{"compound": "BaCa2ZnO4", "space_group": "Cmmm", "method": "HSE06 hybrid DFT", "computed band gap [eV]": 3.6}
{"compound": "wurtzite cadmium selenide", "method": "PBEsol+D3", "computed band gap [eV]": 0.5, "measured": "band gap 1.7 eV (bulk)"}
{"compound": "RuAsTe", "space_group": "P21/c", "method": "RS-DDH", "computed band gap [eV]": 1.3}
{"compound": "BeHg2Te3", "space_group": "Cmc21, orthorhombic", "method": "HSE06 hybrid DFT", "computed band gap [eV]": 1.2}